First-principles data

HfZr4Se7Te3 (space group P3m1), neutral Se vacancy (site 2 of 7), 45-atom cell, from the pure elements by HSE06+D3(BJ) (remark: doubtful: it includes the strain energy of another functional's geometry) → ΔE_f 4.50 eV